DFT results

With r²SCAN, we obtain for the Fe₃NiSi(1 1 0) surface (#198) a surface energy γ of 2.25 J m⁻².